Within r²SCAN+rVV10, AlN(10-10), with one OH on each top Al and one H on each top N, after adsorbing 2.2 HF per nm² (0.93 nm² cell) (remark: a rebuilt layer, which a real surface needn't reach; from a provisional projection; the starting surface has a lower form) is found to have a mean H-N ICOHP for added H bonded to 1 N of -8.80 eV and a mean H-N bond order (ICOBI) for added H bonded to 1 N of 0.87. β-Si₃N₄(0001) bearing 6.0 NH₂ and 6.0 NH per nm², following the adsorption of 2.7 HCl per nm² (1.50 nm² cell) was studied in r²SCAN+rVV10 (remark: from a provisional projection), where its mean H-N ICOHP for added H bonded to 1 N equals -8.29 eV and its mean H-N bond order (ICOBI) for added H bonded to 1 N equals 0.77. Within r²SCAN+rVV10, aminated monoclinic HfO2(001), with 3.8 bridging NH2 and 3.8 bridging OH per nm², after adsorbing 5.7 HF per nm² (1.05 nm² cell) (remark: a rebuilt layer, which a real surface needn't reach; from a provisional projection; the starting surface has a lower form) is found to have a mean H-N ICOHP for added H bonded to 1 N of -8.83 eV and a mean H-N bond order (ICOBI) for added H bonded to 1 N of 0.87. GaN(10-10) (initially clean) + 3.0 HF(ads) per nm² (0.99 nm² cell) was studied in r²SCAN+rVV10 (remark: from a provisional projection), where its mean H-N ICOHP for added H bonded to 1 N equals -8.70 eV and its mean H-N bond order (ICOBI) for added H bonded to 1 N equals 0.85.